AuMn₃V₂ in P6₃/mmc, hexagonal
functional: MACE-MPA-0 (machine-learned potential)
lowest optical-branch frequency at the BZ center (negative for an imaginary mode): 33.16 cm⁻¹

C6H9N3O2 in P21
functional: LDA
remark: doubtful: it includes the strain energy of another functional's geometry
ΔH_f: -0.5 eV per atom

Cu₄AuEr in F-43m, cubic
functional: PBEsol
highest spin moment of any atom: 2.594 Bohr magnetons

Ir3Ga in Fm-3m
functional: LDA
remark: doubtful: it includes the strain energy of another functional's geometry
ΔH_f: 0.3 eV per atom

Na₆O₂ClBr in Cmmm, orthorhombic
functional: MACE-MPA-0 (machine-learned potential)
remark: doubtful
mean atomic volume: 20 Å3/atom

CuCoCaSi₂ in I-4m2, tetragonal
functional: PBEsol
ΔH_f: -0.5 eV per atom

MoNb₂TaC₄ in P-1, triclinic, ordered P-1 structure
functional: PET-MAD-S 1.6 (machine-learned potential)
ΔH_f: -0.5 eV per atom

SrO₂ in Pnma, orthorhombic, under biaxial strain of -0.8% in the (001) plane
functional: r2SCAN
calculated E_g (direct): 3.278 eV

Pt₂Si in P-62m, hexagonal, +4.5% [1-100]/[11-20] shear strain
functional: r2SCAN
DOS within ~0.2 eV of E_F: 0.195 states/eV per atom
total energy per atom referenced to zero strain: 0.885 meV atom⁻¹
τ: 0.528 GPa

KScIn2Br6 in R3, R3 order with 60% unlike pairs
functional: DD-r²SCANH
remark: doubtful: a label or description may not fit the structure that was computed
calculated energy band gap: 4.2 eV

C4H4O2 in P21
functional: r²SCAN0
calculated energy band gap: 6.0 eV

Os2Ir in C2/m
functional: optB88-vdW
DOS within ~0.2 eV of E_F: 0.787 states/eV per atom

NiAgPd2Au2 in P3m1
functional: r2SCAN
ΔH_f: 0.0 eV per atom

Co₃Pu in R-3m, rhombohedral
functional: SevenNet-l3i5 (machine-learned potential)
mean atomic volume: 13 Å3/atom

Cs₂TeO₃ in P321, trigonal
functional: r2SCAN
calculated energy band gap: 3.9 eV

SnO in Pca2₁, orthorhombic, +1.5% [100] uniaxial strain
functional: r²SCAN+rVV10
lattice parameter a: 5.419 angstrom
length of lattice vector b: 5.597 angstrom
cell parameter along the c axis: 5.065 angstrom
crystal density: 5.824 g/cc
mean nearest-neighbor separation: 2.107 angstrom
distance from oxygen to the closest atom in its first coordination shell: 2.107 angstrom
experiment: unstrained SnO (tetragonal, P4/nmm): density = 6.446 g/cm³